First-principles data

intermetallic MnGa₄ (space group R3̄m, rhombohedral), Cu atom occupying a Ga lattice site (Cu_Ga), 1 in 24; DFT (PBEsol); lattice constant a 7.763 Å; lattice constant c 4.792 Å; mean distance from the doped site to its 2 nearest neighbours 2.458 Å; change in volume per atom -0.704 %
mercury sulfide HgS (space group Pmn2₁, orthorhombic); DFT (r2SCAN); median energy of the optical transitions 4.064 eV
SrTeH2F4 (space group P-1); hybrid DFT (HSE06); calculated band gap 2.7 eV
(112̄0)-oriented AsHgP surface (space group R3m, rhombohedral), 7.0 Å film; DFT (PBEsol); mean distance to the nearest neighbour 2.447 Å; distance between the film's outermost nuclei 5.417 Å; shortest distance between two atoms 2.318 Å
ZrTiO4 (space group C2/m), (001) surface, 7.2 Å film; DFT (r2SCAN); surface energy 1.5 J/m2
cesium potassium carbide CsKC₂ (space group Pnma, orthorhombic); hybrid DFT (HSE06); calculated smallest direct gap 4.796 eV
beryllium phosphide BeP₂ (space group C2/c, monoclinic), Li atom occupying a P lattice site (Li_P) (site 4 of 5), 1 in 32; vdW-DF3-opt1 (remark: doubtful: it includes the strain energy of another functional's geometry); substitution energy 1.8 eV
(100)-oriented BrCaI₂K surface (space group P2₁/m, monoclinic), 17.5 Å film; DFT (PBEsol); ionization energy 6.4 eV
intermetallic MgTiCuIn (space group P4mm, tetragonal); DFT (PBEsol) (remark: without LO-TO splitting); top optical phonon 241 cm-1
calcium beryllium nitride Ca₂BeN₂ (space group I4/mmm, tetragonal), O atom occupying a N lattice site (O_N), 1 in 10; DFT (PBEsol) (remark: doubtful); net spin moment of the cell 0.334 μB; largest spin moment on one atom 0.008 μB
La3Cu2Al3 (space group P21/m), Zn substituting for Cu, 1 in 8; hybrid DFT (HSE06); density of states within about 0.4 eV of the Fermi level 0.569 states/eV per atom
lanthanum cobalt nickel oxide La₂CoNiO₆ (space group R3̄, rhombohedral), (112̄0) face, 10.9 Å film; vdW-DF-cx (remark: doubtful); spin polarisation near the Fermi level -65.77 %
hafnium tantalum niobium carbide HfTa₄Nb₂C₇ (space group C2/m, monoclinic), neutral N interstitial (Nᵢ), 28-atom cell, from the pure elements; MS0 (remark: doubtful: it includes the strain energy of another functional's geometry); defect formation energy 3.6 eV
cesium platinum hydride Cs₂PtH₄ (space group P4₂/mnm, tetragonal), (100) face, 6.1 Å film; DFT (r2SCAN); electron affinity 0.8 eV
ZrPd5As (space group P4/mmm); mBEEF; density of states within about 0.4 eV of the Fermi level 0.352 states/eV per atom
lanthanum aluminum indium oxide La₄AlInO (space group I4mm, tetragonal); vdW-DF-cx (remark: doubtful: it includes the strain energy of another functional's geometry); energy of mixing from La4Al2O and La4In2O in the I4/mmm structure 4.643 meV/atom
Cu₂MgO₈P₂ (space group C2, monoclinic), neutral Cu vacancy (V_Cu) (site 1 of 2), 52-atom cell; hybrid DFT (HSE06) (remark: doubtful: the moment doesn't fit the electron count, so bands are partly filled on this k-mesh); calculated widest gap near the Fermi level 1.937 eV; calculated gap between filled and empty levels 0.000 eV; net spin moment of the cell 5.5 μB; largest spin moment on one atom 0.827 μB
tantalum nitride TaN (space group I4₁md, tetragonal), (110) face, 9.2 Å film; hybrid DFT (HSE06); calculated smallest direct gap 0.887 eV
SSe₅Sn₃ (space group P31m, trigonal); PET-MAD-S 1.6+D3(BJ) (machine-learned potential); volume 26 Å³/atom
(001)-oriented Mg₂O₄Si surface (space group Fddd, orthorhombic), 5.4 Å film; HISS; calculated smallest direct gap 5.879 eV; vs experimental value: bulk Mg2O4Si (forsterite, Pnma): band gap = 8.4 eV (single crystal)
(112̄0)-oriented intermetallic MgLaPdAg surface (space group R3m, rhombohedral), 7.0 Å film; DFT (r2SCAN); work function 3.4 eV
beryllium cadmium selenide BeCdSe₂ (space group I4̄2d, tetragonal); DFT (PBEsol); hole mass (harmonic mean over directions) 0.355 m_e
HfO₂S₆TiZr₂ (space group C2, monoclinic); DFT (r2SCAN); hole mass (harmonic mean over directions) 0.806 m_e
hafnium nickel germanide HfNiGe₂ (space group Pmn2₁, orthorhombic), (100) face, 3.9 Å film; MACE-MPA-0 (machine-learned potential) (remark: doubtful); surface energy 1.0 J/m2